Calculated properties

r2SCAN predicts that ZnCo2Ta [Fm-3m] has a largest atomic moment of 1.27 μB, a magnetisation of 0.00 T, a size of the spin polarisation at Fermi level of 0.00 % and a lead of parallel spins over the best other order of -72 meV per magnetic atom.